Q: What does hybrid DFT (HSE06) give for Sc$_4$AlSeS$_2$ (P2/m)?
A: The formation energy is -1.50 eV/atom.

Q: What does MACE-MPA-0 (machine-learned potential) give for Ti$_4$FeAu$_3$ intermetallic (P4/mmm)?
A: The lowest optical phonon at the zone centre (negative if imaginary) is 41.68 cm⁻¹.